Formula & Symmetry & Functional & Remark & Lowest optical phonon at the zone centre (negative if imaginary) [cm⁻¹] \\
\hline
intermetallic Li$_6$InSn & #187 & MACE-MPA-0 (machine-learned potential) & - & 44.05 \\
WMoGeSi$_3$ & #8 & PET-OMAD-S (machine-learned potential) & - & 148.7 \\
intermetallic PdPt$_5$Fe$_2$ & #139 & EAM (force field) & not the ground state & 64.99 \\
AsPO$_2$F$_6$ & #2 & r2SCAN+D3(BJ) & - & 41.72 \\